Mg4Au5Al [P4/mmm, tetragonal]; r2SCAN; Au 5d projected DOS at the Fermi level (states/eV per Au atom) 0.049; Al 3p projected DOS at the Fermi level (states/eV per Al atom) 0.27
YZn11Ga [C2/m, monoclinic]; r2SCAN; Y 4d projected DOS at the Fermi level (states/eV per Y atom) 0.58; Zn 3d projected DOS at the Fermi level (states/eV per Zn atom) 0.007; Ga 4s projected DOS at the Fermi level (states/eV per Ga atom) 0.049; Ga 4p projected DOS at the Fermi level (states/eV per Ga atom) 0.26
Ir4PdIn5 [P4/mmm]; r2SCAN; Pd 4d projected DOS at the Fermi level (states/eV per Pd atom) 0.17; Ir 5d projected DOS at the Fermi level (states/eV per Ir atom) 0.40; In 5s projected DOS at the Fermi level (states/eV per In atom) 0.025; In 5p projected DOS at the Fermi level (states/eV per In atom) 0.15
HfCoRhAl [F-43m, cubic]; r2SCAN; Hf 5d projected DOS at the Fermi level (states/eV per Hf atom) 0.30; Co 3d projected DOS at the Fermi level (states/eV per Co atom) 0.22; Rh 4d projected DOS at the Fermi level (states/eV per Rh atom) 0.27; Al 3p projected DOS at the Fermi level (states/eV per Al atom) 0.21
SrNiIrAl5 [Imm2, orthorhombic]; r2SCAN; Sr 4d projected DOS at the Fermi level (states/eV per Sr atom) 0.35; Ni 3d projected DOS at the Fermi level (states/eV per Ni atom) 0.33; Ir 5d projected DOS at the Fermi level (states/eV per Ir atom) 0.43; Al 3p projected DOS at the Fermi level (states/eV per Al atom) 0.31
ZrRuSn [P4/nmm, tetragonal]; r2SCAN; Zr 4d projected DOS at the Fermi level (states/eV per Zr atom) 0.36; Ru 4d projected DOS at the Fermi level (states/eV per Ru atom) 0.26; Sn 5s projected DOS at the Fermi level (states/eV per Sn atom) 0.005; Sn 5p projected DOS at the Fermi level (states/eV per Sn atom) 0.16
LaMgZn10 [Pmmm, orthorhombic]; r2SCAN; La 5d projected DOS at the Fermi level (states/eV per La atom) 0.86; La 4f projected DOS at the Fermi level (states/eV per La atom) 0.075; Zn 3d projected DOS at the Fermi level (states/eV per Zn atom) 0.007
ErCoC2 [Amm2, orthorhombic]; r2SCAN; Er 5d projected DOS at the Fermi level (states/eV per Er atom) 0.24; Co 3d projected DOS at the Fermi level (states/eV per Co atom) 0.81; C 2p projected DOS at the Fermi level (states/eV per C atom) 0.13